DFT results

- Cl at the coincidence interface of Ir(111) with two sheets of graphene, most stable interstitial site, one solute atom per 0.83 nm², matched at 13:16 surface cells, rotated by 13.9°, graphene strained by -0.5% and -0.5%: r2SCAN+rVV10 (remark: not checked against measurements; an idealized interface, with no sites tried inside the graphene) solute segregation energy, referenced to a substitutional site in bulk Ir (negative values favour segregation) -4.52 eV
- clean TiN(100), reaction Ru(chd)(CO)3 → Ru(chd)(CO)2* + CO* (Ru(chd)(CO)3 = tricarbonyl(1,3-cyclohexadiene)ruthenium) at a full inhibitor layer of acetic acid (bound by AcOH → C2H3O2* + ½ H2; 5.6 per nm²), in-plane cell area 1.78 nm², pressure of the gas 10 Pa: transition-state theory on r2SCAN+rVV10 (remark: not checked against measurements; from a constrained structure, not a true saddle; its electronic state is in doubt; with estimated vibrations) activation energy for reaction out of the adsorbed state from the Arrhenius equation at 250 °C 3.51 eV, log₁₀ of the Arrhenius prefactor for the surface reaction starting from the adsorbed state, in s⁻¹, at 250 °C 11.3, log10(k/s⁻¹) from the adsorbed state at 250 °C -22.4
- reaction YCl3(OH2)(g) + e⁻ → YCl3⁺(g) + H2O(g) + 2e⁻: B2GP-PLYP-D3(BJ)//ωB97X-D3(BJ) (remark: not checked against measurements) reaction threshold energy from thermochemistry at 0 K 11.81 eV
- bare monoclinic HfO2(-111), ordered monolayer of the carboxylic acid C11H5F17O2 (R-COOH → RCOO* + H*, R = 1H,1H,2H,2H-perfluorodecyl, H* on a surface anion), 3.44 molecules per nm², 3 per cell: rev-vdW-DF2 count of tail torsion angles in the gauche state 1 per cell, ⟨N_bonds⟩ (molecule–surface) 2 per molecule, average O(molecule)–Hf(surface) bond distance 2.23 Å
- Zn-Ta co-doped wurtzite AlN with 8.33% Zn and 4.17% Ta on the cation sites, zero stress, one Al42Zn4Ta2N48 special quasirandom structure (SQS): DFT-HSE06 longitudinal bulk acoustic wave velocity along the c axis, open circuit 9.70 km s⁻¹
- LiF (Fm-3m), cleavage on the (110) plane, cut between atomic planes 1.41 Å apart, with Li and F outermost on both sides: HSE06 on r2SCAN geometries (remark: not checked against measurements) Griffith work of fracture after relaxation in a 1×1 in-plane cell (both fracture surfaces together) 1.632 J m-2
- Ti_i (intralayer) in free-standing monolayer 1T-PtSe2: dielectric-dependent range-separated hybrid r2SCAN (remark: such values missed their lab check) (+/2+) CTL above the VBM -0.20 eV, (+/2+) CTL below the CBM 2.67 eV, vacuum-aligned ε(+2/+1) -6.64 eV, (0/+) CTL above the VBM 0.75 eV, (0/+) CTL below the CBM 1.72 eV, vacuum-aligned ε(+1/0) -5.69 eV
- hafnium tin carbide MAX phase (P63/mmc): DFT-r2SCAN unit cell dimension a 3.332 Å, c-axis lattice parameter 14.417 Å; vs observed: a = 3.32, c = 14.39 Å (211 MAX phase)
- a-In–Ga–Zn–O with cation ratio In:Ga:Zn = 1:3:6, O atom (bonded to 1 Ga and 2 Zn; 2.94 Å from the defect) at an O vacancy (charge +2; the missing O was bonded to 2 Ga and 2 Zn; nearest metals Zn at 2.4 Å, Ga at 2.4 Å, Zn at 2.5 Å, Ga at 3.0 Å and Zn at 3.1 Å): LAK on r2SCAN geometries (remark: such values missed their lab check; a learned potential made the glass) C_Q(¹⁷O) 5.38 MHz
- Au (Fm-3m), Se on Au's site at the intrinsic stacking fault on (111): DFT-r2SCAN (remark: not checked against measurements; a lower structure may be missing) E_seg at the site nearest the fault plane, negative for binding -0.104 eV
- Co/Si-terminated CoSi(100) with one Si atom in the outermost plane replaced by Nb: r2SCAN+rVV10 on rescaled rev-vdW-DF2 geometries (remark: the same calculation in rev-vdW-DF2 missed its lab check on pure metals; the slab may have a lower magnetic state) segregation energy E_seg with respect to the same type of site at a depth of 4.4 Å (negative if this site is favoured) -0.57 eV
- the gas-phase dissociative electron attachment e⁻ + HfEtCl → HfCl⁻ + C2H5: ωB97M-V//ωB97X-D3(BJ) (remark: not checked against measurements; the spin-orbit correction may lower a closed shell slightly too much) reaction threshold energy from thermochemistry at 0 K 2.58 eV
- the gas-phase dissociative ionization e⁻ + Nb(NMe2)5 → Nb(NMe2)4⁺ + NMe2 + 2 e⁻: PBE0-D3(BJ)//ωB97X-D3(BJ) (remark: not checked against measurements) reaction threshold energy from thermochemistry at 0 K 6.84 eV
- bare Mo(110) slab, O atom (bonded to H and C, and to 2 Mo of the surface) of intact adsorbed iPrOH, at a coverage of 0.89/nm²: RPBE ΔSCF on r2SCAN+rVV10 geometries O 1s core-level binding energy relative to EF (calibrated against one experimental peak) 533.68 eV
- amorphous oxide of In and Zn in the atomic ratio 1:2, Zn atom (bonded to 4 O; 2.82 Å from the defect) at interstitial H (charge -1; as a hydroxyl; nearest metals In at 2.6 Å, Zn at 2.7 Å, In at 2.8 Å, Zn at 2.8 Å and Zn at 2.9 Å): DFT-r2SCAN (remark: not checked against measurements; a learned potential made the glass; metals trap two of the electrons, and in HSE06 such forms are almost never as stable as charge +1; includes a lasting rearrangement of the glass; without the cell's charged background, about 0.2 eV higher per unit of positive charge; with the core hole its sign may differ) initial-state contribution to the Zn 1s binding energy shift from the average over Zn atoms in the defect-free film 0.39 eV, initial-state Zn 1s core-level binding energy shift relative to the same atom in the defect-free structure 0.00 eV
- amorphous form of InGaZnO4, O atom (bonded to 3 In and 1 Zn; 3.76 Å from the defect) at interstitial H (charge -1; as a hydroxyl; nearest metals Zn at 2.4 Å, Zn at 2.6 Å, In at 2.8 Å, In at 2.8 Å and In at 2.9 Å): DFT-r2SCAN (remark: such values missed their lab check; a learned potential made the glass; it may ionize in a larger cell; metals trap two of the electrons, and in HSE06 such forms are almost never as stable as charge +1) C_Q(¹⁷O) 3.89 MHz, quadrupolar asymmetry 0.72